First-principles data

intermetallic Au8Cu [I4/mmm], O_i^0 center, Cu-rich case, periodic cell with 27 atoms by r2SCAN meta-GGA => formation energy 1.05 eV
intermetallic Mg3AuZn8 [Cm], V_Mg^0 center (next to 3 Au, 1 Mg and 12 Zn), 36 atoms per supercell by HSE06 hybrid DFT => density of states within about 0.4 eV of the Fermi level 0.215 states/eV per atom